ordered Hf0.5Zr1.5ZnAl3 (#160) / PBEsol / volume per atom: 17 Å³/atom
BaAg2SnSe3Te (#1), under biaxial strain of -1% in the (001) plane / LDA / volume per atom: 27 Å³/atom